Calculated properties

r2SCAN+rVV10 predicts that B1 CaO has a largest longitudinal-mode acousto-optic figure of merit of 0.35 10⁻¹⁵ s³/kg, a maximum Brillouin figure of merit n⁷p²/(ρv) of 44.0 10⁻⁹ m² s/kg, a pressure coefficient of the mean refractive index of 1.08 10⁻³ per GPa and a maximum stress-optic coefficient of 3.17 per TPa.

r2SCAN+rVV10 gives BaGa2SiS6 (P1, #1) a largest longitudinal-mode acousto-optic figure of merit of 22.08 10⁻¹⁵ s³/kg, a maximum Brillouin figure of merit n⁷p²/(ρv) of 831.1 10⁻⁹ m² s/kg, a pressure coefficient of the mean refractive index of 22.68 10⁻³ per GPa and a maximum stress-optic coefficient of 22.4 per TPa.

r2SCAN+rVV10 predicts that Ag2CdSiSe2S2 (C2, #5) has a largest longitudinal-mode acousto-optic figure of merit of 27.43 10⁻¹⁵ s³/kg, a maximum Brillouin figure of merit n⁷p²/(ρv) of 1070.2 10⁻⁹ m² s/kg, a pressure coefficient of the mean refractive index of 5.63 10⁻³ per GPa and a maximum stress-optic coefficient of 63 per TPa.

r2SCAN+rVV10 gives AlN (F-43m, #216) a largest longitudinal-mode acousto-optic figure of merit of 0.52 10⁻¹⁵ s³/kg, a maximum Brillouin figure of merit n⁷p²/(ρv) of 43.8 10⁻⁹ m² s/kg, a pressure coefficient of the mean refractive index of -1.77 10⁻³ per GPa and a maximum stress-optic coefficient of 2.00 per TPa.

r2SCAN+rVV10 predicts that Hf3SiO8 (P-43m, #215) has a largest longitudinal-mode acousto-optic figure of merit of 0.22 10⁻¹⁵ s³/kg, a maximum Brillouin figure of merit n⁷p²/(ρv) of 4.0 10⁻⁹ m² s/kg, a pressure coefficient of the mean refractive index of -0.31 10⁻³ per GPa and a maximum stress-optic coefficient of 1.93 per TPa.

r2SCAN+rVV10 gives MgZn2Se3 (Cc, #9) a largest longitudinal-mode acousto-optic figure of merit of 2.83 10⁻¹⁵ s³/kg, a maximum Brillouin figure of merit n⁷p²/(ρv) of 14.5 10⁻⁹ m² s/kg, a pressure coefficient of the mean refractive index of -1.35 10⁻³ per GPa and a maximum stress-optic coefficient of 20.3 per TPa.

r2SCAN+rVV10 predicts that scheelite-type YVO4 (I41/a, #88) has a largest longitudinal-mode acousto-optic figure of merit of 1.14 10⁻¹⁵ s³/kg, a maximum Brillouin figure of merit n⁷p²/(ρv) of 110 10⁻⁹ m² s/kg, a pressure coefficient of the mean refractive index of 3.10 10⁻³ per GPa and a maximum stress-optic coefficient of 2.90 per TPa.

r²SCAN predicts that HfO2 (Pbcn, #60) has a largest longitudinal-mode acousto-optic figure of merit of 1.17 10⁻¹⁵ s³/kg, a maximum Brillouin figure of merit n⁷p²/(ρv) of 39.8 10⁻⁹ m² s/kg, a pressure coefficient of the mean refractive index of 0.62 10⁻³ per GPa and a maximum stress-optic coefficient of 10.53 per TPa.